Task: estimate the DFT-PBEsol result for RbCaSbI6 (space group P312).
Answer: effective mass of electrons 0.98 mₑ

Q: What does r²SCAN+D3(BJ) give for CHN5O3 (space group Cc) (remark: doubtful)?
A: The effective mass of electrons is 8.45 mₑ.

Task: estimate the r²SCAN+rVV10 result for LaYScAlO6 (space group R3) (under uniaxial strain of -1% in the [11-20] direction) (remark: doubtful).
Answer: effective mass of electrons 1.34 mₑ

Q: What does HSE06+D3 give for C8H18As2O4 (space group C2/m) (4 GPa)?
A: The effective mass of electrons is 2.44 mₑ.

Q: What does rev-vdW-DF2 give for Ag2SnCl6 (space group R-3) (-1% biaxial strain in the (0001) plane)?
A: The effective mass of electrons is 0.52 mₑ.

Q: What does DFT-HSE06 give for Ta2O5 (space group C2/m) (under uniaxial strain of +2.4% in the [001] direction)?
A: The effective mass of electrons is 0.72 mₑ.

Task: estimate the SCAN result for cubic AlSb.
Answer: effective mass of electrons 0.31 mₑ
Measurements on it find an electron mass of 0.3 m_e (approximate).

Task: estimate the DFT-r2SCAN result for Ag4Zn2TiGeS8 (space group C2) (remark: doubtful).
Answer: effective mass of electrons 2.72 mₑ

Q: What does SCAN+rVV10 give for Cs4KCuO2Se (space group P4/mmm)?
A: The effective mass of electrons is 0.52 mₑ.

Task: estimate the r²SCAN+D3(BJ) result for C6H6In2F2Se4 (space group P-1) (1 GPa).
Answer: effective mass of electrons 0.68 mₑ

Task: estimate the DFT-PBEsol result for NaRhSe2 (space group R-3m).
Answer: effective mass of electrons 0.25 mₑ

Q: What does DFT-PBEsol give for CuAlS2 (space group R-3m)?
A: The effective mass of electrons is 0.38 mₑ.
When CuAlS2 (I-42d) is measured, the electron mass is 0.12 m_e (single crystal, exciton reflectivity analysis).

Q: What does DFT-r2SCAN give for Cu2CdSiSeS3 (space group P1)?
A: The effective mass of electrons is 0.19 mₑ.

Task: estimate the DFT-PBEsol result for In2Ga3P4As (space group Cm).
Answer: effective mass of electrons 0.07 mₑ

Q: What does HLE16 give for C20H18 (space group C2) (biaxially strained by +3.6% in the (001) plane, cell otherwise fixed)?
A: The effective mass of electrons is 5.33 mₑ.

Q: What does r²SCAN+D4 give for C4H11NO2 (space group P2_1/c)?
A: The effective mass of electrons is 1.14 mₑ.

Task: estimate the WC result for NaScTi2O6 (space group R3) (remark: doubtful).
Answer: effective mass of electrons 1.62 mₑ

Task: estimate the r²SCAN+D4 result for Ga2SeS (space group R3m).
Answer: effective mass of electrons 0.40 mₑ

Q: What does rev-vdW-DF2 give for AsOFCl2 (space group P2_1/c) (4 GPa)?
A: The effective mass of electrons is 0.77 mₑ.

Task: estimate the rVV10 result for C4H10N2O2 (space group Pnma) (-0.8% equibiaxial strain in (100)).
Answer: effective mass of electrons 2.06 mₑ

Task: estimate the PBEsol+D3(BJ) result for CO2 (space group Pbcn).
Answer: effective mass of electrons 0.75 mₑ

Task: estimate the DFT-r2SCAN result for SiO2 (space group Cc) (-0.75% biaxial strain in the (001) plane).
Answer: effective mass of electrons 0.55 mₑ
In the lab, SiO2 (amorphous) shows an electron mass of 0.5 m_e (film, tunnelling effective mass, thermally grown thin oxide, Fowler-Nordheim tunnelling).

Q: What does DFT-r2SCAN give for Sr2STe (space group P4/nmm)?
A: The effective mass of electrons is 0.41 mₑ.

Q: What does DFT-PBEsol give for MgGa2HfO6 (space group R3)?
A: The effective mass of electrons is 0.36 mₑ.